K2NiF4-type dicalcium silicate
functional: LDA
remark: doubtful: it includes the strain energy of another functional's geometry
ΔE<sub>f</sub>: -3.3 eV atom⁻¹
expt.: Ca2SiO4 (β, P21/c): formation enthalpy = -2307.5 kJ/mol

CoCr<sub>3</sub>Nb<sub>2</sub> (R-3m), point defect V<sub>Nb</sub> (q = 0), 24-atom host supercell, chemical potentials taken from the elemental phases
functional: r²SCAN
E<sub>form</sub>: 3.6 eV

Pd<sub>4</sub>Co<sub>2</sub>Fe<sub>2</sub>AsP<sub>3</sub> (Fmm2)
functional: MACE-MPA-0 (machine-learned potential)
mean atomic volume: 13 A^3/atom

InBi<sub>2</sub>Se<sub>4</sub>I (C2/m), point defect Bi<sub>i</sub> (q = 0), 24-atom host supercell, chemical potentials taken from the elemental phases
functional: PBEsol
E<sub>form</sub>: 1.7 eV

Zn<sub>8</sub>S<sub>5</sub>Te<sub>3</sub> (Cm)
functional: HSE06
ΔE<sub>f</sub>: -0.8 eV atom⁻¹

GaIn<sub>3</sub>SbAs<sub>3</sub> (Pm)
functional: HSE06
calculated band gap: 0.3 eV

InSc<sub>2</sub>YN<sub>4</sub> (P2/m), point defect V<sub>N</sub> (q = 0) (next to 2 In, 3 Sc and 1 Y), 32-atom host supercell, chemical potentials taken from the elemental phases
functional: r²SCAN
E<sub>form</sub>: 3.0 eV

GaInTe<sub>2</sub>(1 0 1) (I4/mcm), d<sub>slab</sub> = 13.0 Å
functional: HSE06
remark: doubtful: it includes the strain energy of another functional's geometry
γ<sub>surf</sub>: 0.3 J m-2